DFT results

Calculations on a neutral vacant cadmium site (Va_Cd) in ordered CdTe0.75Se0.25 in #215 (Cd-rich chemical potentials) with r²SCAN+rVV10 yield an energy of formation of 2.90 eV.

With r2SCAN, we obtain for a neutral Se vacancy in Ag3NSeO3 in R3c (Se-rich) an energy of formation of 1.09 eV.

With r²SCAN+rVV10, we obtain for a neutral vacant zinc site (Va_Zn) in ordered Cd0.25Zn0.75Te in #215 (Zn-rich chemical potentials) an energy of formation of 2.54 eV.

Calculations on a neutral Zn vacancy in AgZn2GaSe4 in I-42m (Zn-rich) with r2SCAN yield an energy of formation of 3.13 eV.

Calculations on a neutral Sn vacancy in LaAlSn in I41md (Sn-rich) with r2SCAN yield an energy of formation of 1.12 eV.

Calculations on a neutral vacant silicon site (Va_Si) in ordered TiGe0.125Si0.875 in #2 (2i, frac. coords. 0.24 0.78 0.87, μ_Si at the Si-rich limit) with r2SCAN yield an energy of formation of 2.60 eV.

With r2SCAN, we obtain for a neutral vacant tin site (Va_Sn) in β-IrSn4 (Sn-rich chemical potentials) an energy of formation of 1.61 eV.

Calculations on a neutral vacant zinc site (Va_Zn) in intermetallic Ca2Cu2Zn15 in #166 (18f (0.29, 0, 0), under zinc-rich growth conditions) with r2SCAN yield an energy of formation of 0.83 eV.

Calculations on a neutral vacant nickel site (Va_Ni) in ullmannite NiSbS (Ni-rich chemical potentials) with r2SCAN yield an energy of formation of 1.18 eV.

With r²SCAN+rVV10, we obtain for a neutral vacant oxygen site (Va_O) in YbOCl in #166 (O-rich chemical potentials) an energy of formation of 2.88 eV.

With r2SCAN, we obtain for a neutral vacant lanthanum site (Va_La) in Ni3Sn-type La3Al (La-rich chemical potentials) an energy of formation of 0.74 eV.

Calculations on a neutral La vacancy in La5Nb2O12 in C2/m (site 4i at 0.31 0 0.67, La-rich) with r2SCAN (remark: Another defect let the crystal relax to a form that is 5 meV per atom lower, so the crystal is unstable at 0 K) yield an energy of formation of 6.60 eV.

Calculations on a neutral Ru vacancy in TiFeRuGe in F-43m (Ru-rich) with r2SCAN yield an energy of formation of 0.76 eV.

With r2SCAN, we obtain for a neutral vacant strontium site (Va_Sr) in perovskite SrSnO3 in #62 (Sr-rich chemical potentials) an energy of formation of 10.20 eV.

With r2SCAN, we obtain for a neutral Ba vacancy in BaAl(BO3)F2 in P-62c (Ba-rich) an energy of formation of 12.70 eV.

Calculations on a neutral vacant oxygen site (Va_O) in lanthanum tungsten oxide (La2WO6) in #31 (under O-rich growth conditions, 2a site at x = 0, y = 0.01, z = 0.54) with r2SCAN yield an energy of formation of 5.12 eV.